* CsCuBr2Cl in I4/mmm: r²SCAN+rVV10 theoretical band-gap energy 0.12 eV
* Ba2CrO4 in Pnma: r²SCAN+U width of the fully spin-polarized energy window below the VBM 0.06 eV, absolute difference between majority- and minority-spin CBM energies 0.19 eV
* CsLiPu2F8 in P2/m: r2SCAN magnetization 0.57 T
* RbLuZnSe3 in Cmcm: r²SCAN+rVV10 first-neighbor distance r(Zn–Se) 2.42 angstrom, first-neighbor distance r(Lu–Se) 2.81 angstrom, first-neighbor distance r(Rb–Se) 3.43 angstrom